{"formula": "FeAl₂I₈", "sg": "C2/m", "xc": "r2SCAN+U+rVV10", "me* [m_e]": 42.00}
{"formula": "Ba₃Sb₂O", "sg": "Pbam", "xc": "r2SCAN+rVV10", "me* [m_e]": 0.70}
{"formula": "Ga₂AlCrSe₆", "sg": "C2/c", "xc": "DFT-r2SCAN", "me* [m_e]": 1.90}
{"formula": "Pd2CrO6", "sg": "P-1", "xc": "r2SCAN+rVV10", "me* [m_e]": 4.30}
{"formula": "CaAlO(BO₃)", "sg": "Ccc2", "xc": "DFT-r2SCAN", "me* [m_e]": 0.54}
{"formula": "SiS₂", "sg": "P2₁/c", "xc": "r2SCAN+rVV10", "me* [m_e]": 0.75}
{"formula": "K₄P₂O₇", "sg": "P6₃/mmc", "xc": "DFT-r2SCAN", "me* [m_e]": 0.63}
{"formula": "BaSrCo2O6", "sg": "P-6m2", "xc": "r2SCAN+U", "me* [m_e]": 15.00}
{"formula": "Ba2Cu2USe5", "sg": "C2/m", "xc": "r2SCAN+rVV10", "me* [m_e]": 5.60}
{"formula": "Na₃RuO₄", "sg": "C2/m", "xc": "DFT-r2SCAN", "me* [m_e]": 23.00}
{"formula": "C₁₄H₈S₂", "sg": "P2₁/c", "xc": "r2SCAN+rVV10", "me* [m_e]": 2.80}
{"formula": "Sr₂ZnSnS₅", "sg": "Cmc2₁", "xc": "DFT-r2SCAN", "me* [m_e]": 0.31}
{"formula": "ThHTeI", "sg": "R3m", "xc": "r2SCAN+rVV10", "me* [m_e]": 1.20}
{"formula": "AgMnPuO₆", "sg": "P3̄1c", "xc": "DFT-r2SCAN", "me* [m_e]": 10.00}
{"formula": "AcI₃", "sg": "P6₃/m", "xc": "r2SCAN+rVV10", "me* [m_e]": 0.69}
{"formula": "Ba3ThSe5S2", "sg": "Imm2", "xc": "r2SCAN+rVV10", "me* [m_e]": 0.76}
{"formula": "Na₂Rh₂US₆", "sg": "C2/m", "xc": "DFT-r2SCAN", "me* [m_e]": 1.40}
{"formula": "sodalite-type Li₄Be₃(AsO₄)₃Cl", "xc": "DFT-r2SCAN", "me* [m_e]": 0.62}
{"formula": "K₂PbUS₄", "sg": "P2/m", "xc": "r2SCAN+rVV10", "me* [m_e]": 5.30}
{"formula": "Ca3Fe4P4", "sg": "I-43m", "xc": "DFT-r2SCAN", "me* [m_e]": 1.80}
{"formula": "GaMo₄Se₄S₄", "sg": "F4̄3m", "xc": "DFT-r2SCAN", "me* [m_e]": 12.00}
{"formula": "C42H22N8O2", "sg": "C2", "xc": "r2SCAN+rVV10", "me* [m_e]": 3.10}
{"formula": "Sr₂CuInO₃S", "sg": "P4/nmm", "xc": "DFT-r2SCAN", "me* [m_e]": 0.28}
{"formula": "C₁₂H₁₀Co₂O₁₁S₂", "sg": "C2/c", "xc": "r2SCAN+rVV10", "me* [m_e]": 5.60}